Computed values

Li3ClI2 (Imm2), +1.5% biaxial strain in the (001) plane
functional: WC
strain energy Es: 0.417 meV/atom
mean biaxial stress (tension positive): 0.161 GPa

Ba3NiO4 (R-3c, rhombohedral), uniaxially strained by +1.2% along [11-20]
functional: MACE-MPA-0+D3(BJ) (machine-learned potential)
strain energy Es: 0.791 meV/atom
axial stress under uniaxial loading (tensile positive): 1.103 GPa

FeNbF6 (Fm-3m, cubic), +0.5% (001) biaxial strain
functional: PET-OMat-S (machine-learned potential)
strain energy Es: 0.444 meV/atom
mean biaxial stress (tension positive): 0.838 GPa

ZnPbSn2P3Sb (P1, triclinic), -0.5% (100) biaxial strain
functional: GAM
strain energy Es: 0.253 meV/atom
mean biaxial stress (tension positive): -0.251 GPa

Li2PbGeS3Se (Cm), -1% biaxial strain in the (010) plane
functional: DFT-PBEsol
strain energy Es: 1.018 meV/atom
mean biaxial stress (tension positive): -0.787 GPa

Pt5Au (P4/mmm, tetragonal), (001) in-plane biaxial strain of +2.4%, no out-of-plane cell relaxation
functional: EAM (force field)
strain energy Es: 21.80 meV/atom
mean biaxial stress (tension positive): 8.077 GPa

LiNbO3-type ZnSnO3 (R3c), +2.25% uniaxial strain along [0001], other dimensions held
functional: SevenNet-l3i5 (machine-learned potential)
strain energy Es: 4.159 meV/atom
axial stress under uniaxial loading (tensile positive): 4.998 GPa

SnSTe (I212121, orthorhombic), ε = -3% along [100], all other strain components zero
functional: SevenNet-l3i5+D3(BJ) (machine-learned potential)
remark: doubtful: it relaxed to a cell whose proportions differ from the given one's by over 8%
strain energy Es: 2.808 meV/atom
axial stress under uniaxial loading (tensile positive): -0.890 GPa

Ca2Sn3O8 (C2/m, monoclinic), uniaxially strained by -2% along [010]
functional: DFT-r2SCAN
strain energy Es: 3.250 meV/atom
axial stress under uniaxial loading (tensile positive): -3.786 GPa

AlAs (P42/mnm, tetragonal), uniaxially strained by -3.6% along [110]
functional: DFT-PBEsol
strain energy Es: 6.421 meV/atom
axial stress under uniaxial loading (tensile positive): -2.292 GPa

3C-SiC, [110]–[001] shear strain: +0.75%
functional: r2SCAN+D4
strain energy Es: 0.476 meV/atom
shear stress τ: 1.979 GPa

SrAsH (P21/m, monoclinic), (010) in-plane biaxial strain of +1.6%, no out-of-plane cell relaxation
functional: DFT-PBEsol
strain energy Es: 2.657 meV/atom
mean biaxial stress (tension positive): 1.258 GPa

Ca3N2 (P-3m1, trigonal), +2.4% (10-10) biaxial strain
functional: SOGGA
strain energy Es: 2.980 meV/atom
mean biaxial stress (tension positive): 1.306 GPa

rhombohedral perovskite KNbO3, uniaxially strained by +3% along [11-20]
functional: DFT (LDA)
strain energy Es: 6.414 meV/atom
axial stress under uniaxial loading (tensile positive): 6.196 GPa

ScRhAu2 (P4/mmm, tetragonal), uniaxially strained by +1.5% along [110]
functional: PET-MAD-S 1.6 (machine-learned potential)
strain energy Es: 0.986 meV/atom
axial stress under uniaxial loading (tensile positive): 1.262 GPa

zinc-blende ZnSe (F-43m), +3% uniaxial strain along [111]
functional: PBEsol+U
strain energy Es: 5.430 meV/atom
axial stress under uniaxial loading (tensile positive): 2.881 GPa

BaCaBeSb2 (Cmc21, orthorhombic), -0.8% (100) biaxial strain
functional: DFT-PBEsol
strain energy Es: 0.824 meV/atom
mean biaxial stress (tension positive): -0.576 GPa

Cd3Zn2Se2Te3 (R3m, rhombohedral), +0.75% (0001) biaxial strain
functional: DFT-r2SCAN
strain energy Es: 0.927 meV/atom
mean biaxial stress (tension positive): 0.652 GPa

InGaPAs (P3m1, trigonal), +1.6% (10-10) biaxial strain
functional: GFN1-xTB (tight binding)
strain energy Es: 4.635 meV/atom
mean biaxial stress (tension positive): 1.889 GPa

TaNb5S6 (P-31m, trigonal), (0001) in-plane biaxial strain of +3%, no out-of-plane cell relaxation
functional: MACE-MPA-0 (machine-learned potential)
strain energy Es: 38.86 meV/atom
mean biaxial stress (tension positive): 12.08 GPa

Mg3HgS4 (P-43m, cubic), +3% (110) biaxial strain
functional: DFT-PBEsol
strain energy Es: 11.61 meV/atom
mean biaxial stress (tension positive): 2.729 GPa

BeO (F-43m), +2% biaxial strain in the (110) plane
functional: DFT-PBEsol
strain energy Es: 7.882 meV/atom
mean biaxial stress (tension positive): 9.828 GPa

stannite Cu2CdSnTe4, uniaxially strained by +1.6% along [001]
functional: r2SCAN+rVV10
strain energy Es: 0.867 meV/atom
axial stress under uniaxial loading (tensile positive): 0.594 GPa

Pb3CdS2Se2 (R3m), -4.5% uniaxial strain along [11-20], other dimensions held
functional: PET-OMAD-S (machine-learned potential)
strain energy Es: 14.16 meV/atom
axial stress under uniaxial loading (tensile positive): -4.229 GPa